Q: What does ωB97X-D3(BJ) give for the abstraction SiHCl3(g) + H(g) → SiCl3(g) + H2(g)?
A: The length of the new H-H bond in the second product is 0.76 angstrom and the MBO of the newly formed H–H bond in the second product is 1.00.

Task: estimate the HISS result for interstitial O in amorphous In-Zn oxide (In:Zn = 1:2) (at a site where it rests at charge 0 as a peroxide ion, with O bonded to Zn at 1.99 Å, In at 2.13 Å, Zn at 2.45 Å, and O bonded to Zn at 2.08 Å, In at 2.30 Å, In at 2.31 Å, Fermi level at the conduction band minimum, against ½O2) (remark: a learned potential made the glass; not checked against measurements, and a related check on crystals missed; one site in one model; includes a lasting rearrangement of the glass).
Answer: E_f (q = -2) -1.84 eV

Task: estimate the r²SCAN result for substitutional S on the Al sublattice at the Σ3 (112)/[1-10] STGB in L1_2 Al3Sc (1 solute atom per 1.64 nm²) (remark: not checked against measurements; the host has moments that may be an artifact; the cut leaves faces that lie above the crystal's plain ones).
Answer: Δ(2γ_int) per solute atom in the Rice-Wang model, solute at its most stable site on either fracture surface (negative = embrittling) -1.69 eV, change in the Griffith work of interfacial separation due to the solute (most stable site on either fracture surface) -0.17 J m-2 and ΔE_seg,surf vs substitutional site in bulk Al3Sc, most stable site on either fracture surface, negative if bound -3.22 eV

Task: estimate the B2GP-PLYP-D3(BJ)//ωB97X-D3(BJ) result for the gas-phase dissociative ionization e⁻ + isoprene → CH2CHC(CH2)2 + H⁺ + 2 e⁻ (parent molecule: 2-methyl-1,3-butadiene) (remark: this method's mean absolute error is over its lab check's limit; spin-contaminated).
Answer: reaction threshold energy from thermochemistry at 0 K 17.38 eV

Task: estimate the HSE06 on r2SCAN geometries result for an In atom (bonded to 5 O at 2.04 to 2.28 Å) in a-InGaZnO4 (low density, 4.75 g/cc) (defect-free, melt-quenched sample 2) (remark: such values missed their lab check, which had only other elements; a learned potential made the glass).
Answer: ¹¹⁵In NQCC (C_Q) -336 MHz

Q: What does r2SCAN+rVV10//rev-vdW-DF2 give for C2H2 on Ir(211) (remark: the same calculation in rev-vdW-DF2 missed its lab check)?
A: The E_ads (negative if bound) is -3.82 eV and the E_form using CH4 gas and H2 gas as references is 1.09 eV.

Q: What does PBEsol on HSE06 geometries give for a C dangling bond (backed by three Si) (charge 0; spin moment 1 μB; 0.9 Å into the 4H-SiC from the interface; nearest its centre are C at 0.0 Å, Si at 1.9 Å and Si at 1.9 Å) in a stack of SiO2/4H-SiC(11-20) interface (remark: atoms' shifts narrowly missed their lab check; one small model of the interface)?
A: The defect-induced C 1s XPS binding energy shift in the initial-state approximation, averaged over 3 atoms located 3.1 Å from the center of the defect is 0.00 eV, the initial-state shift in the 1s binding energy of one carbon atom caused by the defect centered 3.2 Å away is -0.01 eV, the initial-state shift in the 1s binding energy of one oxygen atom caused by the defect centered 3.2 Å away is -0.05 eV, the initial-state shift in the 2p binding energy of one silicon atom caused by the defect centered 3.2 Å away is -0.02 eV and the initial-state shift in the 2p binding energy of one silicon atom caused by the defect centered 3.3 Å away is -0.03 eV.

Task: estimate the harmonic transition-state theory on RPBE//rev-vdW-DF2 result for the reaction TiCpCl2* + AlH3Cl* → TiHCpCl2* + AlH2Cl* on Al-terminated Al3Ti(110) (remark: only an estimate, as no saddle converged).
Answer: log10 of the forward rate constant in site⁻¹ s⁻¹ at 200 °C and unit coverages 8.4, log10 of the forward rate constant in site⁻¹ s⁻¹ at 300 °C and unit coverages 9.2, log10 of the forward rate constant in site⁻¹ s⁻¹ at 400 °C and unit coverages 9.8 and common logarithm of the rate constant of the back reaction in s⁻¹ per site, at 300 °C and unit coverages 7.6

Task: estimate the ωB97M-V//ωB97X-D3(BJ) result for gas-phase OH⁺ formation via e⁻ + CoO(OH)2 → CoO(OH) + OH⁺ + 2e⁻ (remark: not checked against measurements; the double hybrid and the other functionals disagree).
Answer: reaction threshold energy from thermochemistry at 0 K 15.04 eV

Q: What does DD-PBE0 on r2SCAN geometries give for interstitial Mo in H-free amorphous SiOC at 9% C (q = +3 e, Fermi level in mid-gap, arithmetic mean over the global-minimum sites of the cells) (remark: not checked against measurements; the glass is a bond-switching model)?
A: The solution energy relative to an isolated Mo atom is 1.91 eV.

Q: What does RPBE give for L12 Ir3Zr (remark: not checked against measurements)?
A: The ballistic conductance per unit area across the (001) plane is 0.925 ×10¹⁵ S/m², the ballistic conductance per unit area across the (110) plane is 0.897 ×10¹⁵ S/m², the ballistic conductance per unit area across the (111) plane is 0.904 ×10¹⁵ S/m² and the orientation-averaged ballistic conductance per unit area is 0.910 ×10¹⁵ S/m².

Q: What does HSE06-D3(BJ)//r2SCAN+rVV10 give for the reaction PH3(g) → PH2* + H* (dissociative adsorption) at the two atoms of one dimer (bare Si and bare Si) on clean Si0.25Ge0.75(001)-2×1 (2.51 nm² cell) (remark: r2SCAN+rVV10 missed its lab check on barriers; one random arrangement of the alloy)?
A: The energy barrier measured from the adsorbed state is 0.83 eV, the saddle-point energy relative to the separated reactants is -0.56 eV and the energy barrier of the reverse step is 1.78 eV.

Task: estimate the r2SCAN+rVV10 result for ZrO2, polar orthorhombic phase (Pca21) ((001) film, biaxial strain ε = 0%, uniform switching, oxygen passing through the cation planes via the Pbcm structure) (remark: not checked against measurements).
Answer: polarization reversal barrier 131.6 meV per formula unit and P_s = ΔP/2 along the c axis 66.4 μC/cm2

Task: estimate the r2SCAN+rVV10//rev-vdW-DF2 result for CoCl2 on Co/Si-terminated CoSi(100) (remark: the same calculation in rev-vdW-DF2 missed its lab check; the slab's lower magnetic state isn't used).
Answer: E_ads (negative if bound) -3.44 eV and energy of formation from Co(s), HCl(g) and H2(g) -2.54 eV

Task: estimate the RPBE//rev-vdW-DF2 result for C2H4* + O* → CH2CH* + OH* on Ru(0001) (remark: not checked against measurements).
Answer: reaction energy with each species adsorbed separately 0.38 eV

Q: What does PBE0-D3(BJ) give for the gas-phase reaction Ta(NtBu)(NEtMe)3 + H2O → Ta(NtBu)(NEtMe)2(OH) + HNEtMe (remark: not checked against measurements)?
A: The reaction enthalpy at 298 K is -46.5 kJ/mol and the ΔS of reaction at T = 298 K and p = 1 bar is 43 J/(mol K).

Task: estimate the r2SCAN with HSE06 band edges result for a substitutional Ta impurity at the Be site in wurtzite beryllium monoxide (best-case growth conditions for incorporation, μ_Ta = 0 eV and μ_Be = -1.59 eV with the elemental standard states as zero) (remark: not converged with the cell's size; an unsure finite-size correction; not checked against measurements).
Answer: defect formation energy at the valence band maximum (q = +3) -6.27 eV, defect formation energy at the valence band maximum (q = +2) -2.89 eV, defect formation energy at the valence band maximum (q = -3) 32.22 eV, defect formation energy at the valence band maximum (q = -4) 41.63 eV and defect formation energy at the valence band maximum (q = -5) 51.64 eV

Q: What does DD-PBE0 give for hydrogen interstitial (H_i) in amorphous In-Ga oxide with In:Ga = 2:1 (model 6 (180 atoms/cell), Fermi level at E_C, reservoir ½H2) (remark: a learned potential made the glass; not checked against measurements)?
A: The minimum formation energy among the sites for charge +1 is -0.93 eV, the formation energy at the most stable site in charge state -1 (hydride only at charge -1) is 0.48 eV and the energy of formation at the most favourable site as a hydroxyl group with two neighbouring trapped electrons (charge -1) is -0.54 eV.

Q: What does harmonic transition-state theory on RPBE//rev-vdW-DF2 give for the reaction cyclo[CCCHCHCH]* → CCHCHCHC* on Si-terminated C49-TiSi2(021) (axes a < c < b) (remark: a much lower path may exist)?
A: The log10(k_f/s⁻¹) at 200 °C is 1.0, the log10(k_f/s⁻¹) at 300 °C is 3.3, the log10(k_f/s⁻¹) at 400 °C is 4.9 and the log10(k_−1/s⁻¹), reverse step, T = 300 °C is 4.1.

Task: estimate the optB86b-vdW result for a bilayer of α-In2Se3 (fourfold side up) on α-In2Se3 (fourfold side down) midway between AbBcA BaCcB and AbBcA CbAaC stacking (+1% equibiaxial strain, bottom-up stacking notation, uppercase anions) (remark: not checked against measurements; sensitive to the choice of valence shells).
Answer: total energy minus that of the AbBcA BaCcB-stacked structure 25.78 meV per unit cell and vdW gap d_vdW (atomic plane to atomic plane) 3.041 angstrom

Task: estimate the LAK on r2SCAN geometries result for Sn-doped GaN (P63mc, 2.78% of Ga sites substituted, 1.2×10²¹ cm⁻³) (periodic dopants in charge state q = 0, undoped lattice parameters from r2SCAN, w/o SOC) (remark: the same calculation in HSE06 missed its lab check).
Answer: computed E_g(doped) − E_g(undoped), taken between host-like band edges -0.128 eV

Q: What does r2SCAN+rVV10 with PBEsol's Born charges and ε∞ give for rutile-structured TiO2 with Ti-site co-substitution of 2 Ga and 1 Mo per 8-f.u. supercell (T = 0 K, single domain, strain fixed at the zero-stress geometry, most favorable configuration found, SG Imm2, ideal rutile cell axes, a ≤ b) (remark: this method missed its lab check; the cell is polar, so this may be a frozen ferroelectric's response; undoped rutile TiO2 comes out much too soft)?
A: The mean zero-frequency dielectric permittivity ε(0) is 73.7, the static ε_r (E ∥ a) is 81.7, the ε_b(0) is 81.7 and the total (ionic + electronic) dielectric constant in the c direction is 57.7.

Task: estimate the HSE06 on r2SCAN geometries result for a Zn atom (bonded to 4 O; 3.98 Å from the defect) at interstitial H (charge -1; as H on metal; nearest metals Ga at 1.6 Å, Zn at 1.9 Å, Ga at 2.5 Å, Zn at 3.2 Å and Zn at 3.5 Å) in amorphous oxide with a metal composition of In:Ga:Zn = 1:3:6 (remark: such values missed their lab check; a learned potential made the glass; usually not the lowest form at this charge; the sign means little, as η is near 1).
Answer: C_Q (e²qQ/h) of ⁶⁷Zn 14.1 MHz

Q: What does B2GP-PLYP-D3(BJ)//ωB97X-D3(BJ) give for the gas-phase dissociative ionization e⁻ + Nb(NtBu)Br2 → Nb(NtBu)Br⁺ + Br + 2 e⁻ (remark: not checked against measurements)?
A: The reaction threshold energy from thermochemistry at 0 K is 11.06 eV.

Task: estimate the DD-PBE0 result for nitrogen incorporated in place of oxygen in an amorphous oxide of In, Ga and Zn in the atomic ratio 2:1:1 (in place of an O atom that was bonded to Ga at 1.83 and 1.84 Å and Zn at 2.03 Å, Fermi level at the bottom of the conduction band, with 1/2 N2 and 1/2 O2 as references) (remark: a learned potential made the glass; not checked against measurements, and a related check on crystals missed; one site in one model).
Answer: E_f (q = +1) 5.85 eV and E_f (q = -1) 3.55 eV

Q: What does PBE0-D3(BJ) give for the gas-phase reaction Sc2(N(CH3)2)6 → 2 Sc(N(CH3)2)3 (remark: not checked against measurements)?
A: The ΔH_298 of dissociation is 248.7 kJ/mol and the molar reaction entropy at 298 K, 1 bar is 194 J/(mol K).

Task: estimate the r2SCAN+rVV10 result for the reaction O-[C2H6ClSi]* + MoO2Cl2 → O-MoOCl2(O[C2H6ClSi])* at a full inhibitor layer of dichlorodimethylsilane (bound by SiMe2Cl2 + H* → SiC2H6Cl* + HCl; 3.6 per nm²), less one molecule per cell, on a-Al2O3 (7.2 OH/nm²) (supercell area of 1.11 nm²) (remark: not checked against measurements; one patch of a glass that a learned potential made; the slab has a lower form).
Answer: E_TS − E(separated reactants) 0.17 eV, reaction barrier from the adsorbed state 0.82 eV and reaction energy from the separated reactants to the adsorbed products -1.12 eV

Task: estimate the RPBE result for Cl substituting for Al at the coincidence interface of Al-terminated θ-CuAl2(001) with O-terminated α-quartz SiO2(0001) (A = 1.08 nm² per solute, coincidence lattice of 3:5 surface meshes, azimuthal rotation 15°, SiO2 strained by 3.5% and -0.4%) (remark: the same calculation in r2SCAN missed its lab check; an idealized interface, with no sites tried inside the SiO2; the partner has distorted; the fracture surfaces are metastable; the conductor would break within itself first; the bare oxygen-rich face may have a lower form).
Answer: Rice-Wang ΔW_sep per solute, solute retained on the cleaved CuAl2 surface (< 0 embrittling) -0.53 eV

Task: estimate the r2SCAN-D4//ωB97X-D3(BJ) result for the gas-phase DEA pathway of SnF3(OH) with SnF3⁻ as the ionic fragment and OH as the neutral fragment (remark: not checked against measurements).
Answer: reaction threshold energy from thermochemistry at 0 K -0.51 eV

Q: What does HSE give for Ti in an interstitial position in 4H-carborundum (net magnetization 2 μB (q = +2), 3 μB (q = +1)) (remark: such energies were too low in their lab check)?
A: The vertical transition energy for radiative electron capture, initial charge state +2 is 0.91 eV, the vertical optical ionization energy, electron to the conduction band, initial charge state +1 is 1.58 eV, the vertical emission energy for radiative capture of a hole by the defect in charge state +1 is 1.56 eV and the E_abs for hole photoemission to the valence band from q = +2 (vertical) is 2.23 eV.

Q: What does ωB97M-V//ωB97X-D3(BJ) give for bond scission in a free MoCl4(OH) molecule to form MoCl4 and OH (remark: not checked against measurements)?
A: The dissociation energy at 0 K is 2.39 eV.

Task: estimate the ωB97M-V//PBE0-D3(BJ) result for the gas-phase reaction Sn(iPr)(NMe2)3 + HF → Sn(iPr)F(NMe2)2 + HNMe2 (remark: not checked against measurements; the reactants first form a complex; the barrier from the reactants' complex may be much higher).
Answer: ΔH^‡ at 298 K for one step, referenced to isolated reactants -62.8 kJ/mol, one-step Gibbs free energy barrier at 298 K and 1 bar relative to the separated reactants -17 kJ/mol, one-step Gibbs free energy barrier at 500 K and 1 bar relative to the separated reactants 14 kJ/mol and one-step Gibbs free energy barrier at 700 K and 1 bar relative to the separated reactants 45 kJ/mol